r2SCAN meta-GGA run on ZnSc4Hf(AsO4)6 (space group Imm2), neutral O vacancy, O-rich finished: formation energy = 2.33 eV
r2SCAN+U+rVV10 run on CuGa2Se4O12 (space group No. 14) finished: bulk modulus = 31 GPa
DFT (PBEsol) run on Mo2Si (space group No. 129) finished: volume = 14.3 Å³ per atom
r2SCAN meta-GGA run on MnScSi (space group No. 189) finished: bulk modulus = 97 GPa
r2SCAN meta-GGA run on Mn10B4AsP (space group No. 97) finished: net magnetic moment = 1.34 μB per atom
r2SCAN+rVV10 run on Li5SbTe (space group No. 123) finished: volume = 19.7 Å³ per atom
r2SCAN meta-GGA run on double perovskite TaGaCa2O6 (112) finished: surface energy = 1.42 J/m²
r2SCAN+U run on VSrSi2O6 (space group No. 15) finished: volume = 11.8 Å³ per atom
r2SCAN meta-GGA run on Hf8B4O3 (space group No. 166) finished: volume = 13.8 Å³ per atom
r2SCAN meta-GGA run on InSc4N5 (space group No. 166) finished: theoretical least direct gap = 1.79 eV
HSE06 hybrid DFT run on In2CdGeN4 (space group No. 82) finished: theoretical least direct gap = 0.98 eV, theoretical band gap with spin-orbit coupling = 0.98 eV
r2SCAN meta-GGA run on K2LiV5O14·5H2O (space group No. 2) finished: net magnetic moment = 0.00 μB per atom
HSE06 hybrid DFT run on Si39BC39As (space group No. 1) finished: theoretical band gap = 2.84 eV
r2SCAN+rVV10 run on InTaO2 (space group P63/mmc) finished: volume = 13.5 Å³ per atom
r2SCAN+rVV10 run on orthorhombic CsPbBr3 (space group Pnma) finished: shear modulus = 7 GPa, Young's modulus = 19 GPa [experiment: Young's modulus = 15.8 GPa]
r2SCAN meta-GGA run on Ga4Cs4TeSe7 (space group No. 1) finished: bulk modulus = 13 GPa